## RaCaScPO6 (space group F-43m), on the lattice of RaCaScSbO6
MVS results
remark: doubtful
hole effective mass (harmonic mean over directions): 1.589 m₀

## beryllium cadmium telluride BeCd5Te6 (space group P3m1, No. 156)
TASK results
hole effective mass (harmonic mean over directions): 0.357 m₀

## MoH3F3 (space group R3m, No. 160), under 12 GPa
r2SCAN+rVV10 results
hole effective mass (harmonic mean over directions): 1.560 m₀

## NbTaLa2N4O2 (space group Pm, No. 6), in the unit cell of Y2TaNbN4O2
LAK results
hole effective mass (harmonic mean over directions): 1.300 m₀

## AlBNP (space group C2/m)
DFT (r2SCAN) results
hole effective mass (harmonic mean over directions): 0.716 m₀

## C12H16CdN2S8 (space group C2/m, No. 12)
r2SCAN+D3(BJ) results
remark: doubtful
hole effective mass (harmonic mean over directions): 3.084 m₀

## TaLuN2O (space group P4mm, No. 99), under 10 GPa
DFT (PBEsol) results
hole effective mass (harmonic mean over directions): 0.404 m₀
GH: 51.46 GPa
Hill-averaged Young's modulus: 141.7 GPa
C11: 325.8 GPa
C12: 145.4 GPa

## LiAg2SbS4 (space group I-42m, No. 121)
DFT (PBEsol) results
hole effective mass (harmonic mean over directions): 0.295 m₀
GH: 12.28 GPa
Hill-averaged Young's modulus: 33.76 GPa
C11: 51.33 GPa
C12: 37.76 GPa

## Ti-Au-Al-Tl compound Ti2Au2AlTl (space group P-4m2, No. 115)
WC results
hole effective mass (harmonic mean over directions): 0.924 m₀

## C4H7BrINTe2 (space group Cc, No. 9), under 6 GPa
DFT (r2SCAN) results
hole effective mass (harmonic mean over directions): 1.677 m₀

## indium aluminum nitride In2AlN3 (space group P3m1, No. 156), +0.5% uniaxial strain parallel to [0001]
DFT (r2SCAN) results
hole effective mass (harmonic mean over directions): 0.350 m₀

## C6N6Se3 (space group P2_1/m, No. 11)
DFT-LDA results
hole effective mass (harmonic mean over directions): 0.690 m₀

## tetragonal TiCaO3 perovskite
DFT (r2SCAN) results
remark: doubtful
hole effective mass (harmonic mean over directions): 1.914 m₀

## Sn2BiNbO6 (space group R3)
rev-vdW-DF2 results
hole effective mass (harmonic mean over directions): 0.672 m₀

## barium strontium oxide BaSr3O3 (space group Imm2, No. 44), +1% (001) biaxial strain, out-of-plane dimension fixed
DFT (r2SCAN) results
hole effective mass (harmonic mean over directions): 0.587 m₀
strain energy: 1.201 meV atom⁻¹
average in-plane normal stress (+ tensile, − compressive): 0.847 GPa

## tin selenide SnSe (space group P2_1/m, No. 11), -3% uniaxial strain parallel to [100]
SOGGA results
remark: doubtful: the gap is so narrow that the bands may be inverted
hole effective mass (harmonic mean over directions): 0.069 m₀
expt.: unstrained SnSe (orthorhombic, distorted NaCl, Pnma): hole mass 0.15 m_e

## strontium hafnium titanium oxide Sr2HfTiO6 (space group I4/m, No. 87), +3% shear deformation between [001] and [110]
DFT (r2SCAN) results
remark: doubtful
hole effective mass (harmonic mean over directions): 1.742 m₀

## indium aluminum antimonide InAlSb2 (space group P-4m2, No. 115), under 2 GPa
DFT (PBEsol) results
hole effective mass (harmonic mean over directions): 0.107 m₀

## Ca4As2HBr (space group R-3m, No. 166)
DFT (r2SCAN) results
hole effective mass (harmonic mean over directions): 0.775 m₀
GH: 18.02 GPa
Hill-averaged Young's modulus: 45.22 GPa
C11: 69.89 GPa
C12: 28.56 GPa

## CsNa2SbSe4 (space group I-42m), -0.8% uniaxial strain along [100]
mBEEF results
hole effective mass (harmonic mean over directions): 3.750 m₀
strain energy: -0.192 meV atom⁻¹
uniaxial stress σ (positive in tension): -0.181 GPa

## Sr4GeSeBr2 (space group P2/m, No. 10)
TASK results
remark: doubtful
hole effective mass (harmonic mean over directions): 0.674 m₀

## C10H8N2 (space group P21/c)
HSE06+D3(BJ) results
remark: doubtful
hole effective mass (harmonic mean over directions): 3.693 m₀

## Cd4S3Se (space group Pm, No. 6), +1.5% shear deformation between [100] and [001]
DFT (r2SCAN) results
hole effective mass (harmonic mean over directions): 0.381 m₀
strain energy: 0.264 meV atom⁻¹
stress in shear: 0.213 GPa

## MgGa2O4 (space group Pnma)
DFT (r2SCAN) results
remark: doubtful
hole effective mass (harmonic mean over directions): 5.997 m₀

## NaAl2TaO6 (space group R-3)
BEEF-vdW results
remark: doubtful
hole effective mass (harmonic mean over directions): 2.603 m₀

## CuV2O6 (space group P-1), -2% uniaxial strain along [001]
HISS results
remark: doubtful
hole effective mass (harmonic mean over directions): 2.775 m₀

## rubidium magnesium antimonide RbMg4Sb3 (space group P4/mmm, No. 123), +1% uniaxial strain parallel to [001]
DFT (r2SCAN) results
hole effective mass (harmonic mean over directions): 0.568 m₀
strain energy: 0.314 meV atom⁻¹
uniaxial stress σ (positive in tension): 0.319 GPa

## GeSb4S7 (space group P-3m1), -0.75% biaxial strain in the (0001) plane
rev-vdW-DF2 results
hole effective mass (harmonic mean over directions): 0.344 m₀
strain energy: 0.982 meV atom⁻¹
average in-plane normal stress (+ tensile, − compressive): -0.838 GPa

## RTP (TiRbPO5)
DFT (r2SCAN) results
remark: doubtful
hole effective mass (harmonic mean over directions): 2.193 m₀

## Al2PoTe2 (space group Imm2, No. 44)
DFT (r2SCAN) results
hole effective mass (harmonic mean over directions): 0.588 m₀
GH: 15.66 GPa
Hill-averaged Young's modulus: 38.89 GPa
ν (Hill average): 0.242
longitudinal sound speed in the polycrystalline material: 2.995 km s⁻¹

## C6H23N3NiO7Te (space group P-1, No. 2)
rVV10 results
remark: doubtful
hole effective mass (harmonic mean over directions): 7.892 m₀

## Cu4KRbCl4I2 (space group Pm, No. 6), ε_biax = +4.5% in the (100) plane
DFT (PBEsol) results
remark: doubtful
hole effective mass (harmonic mean over directions): 4.984 m₀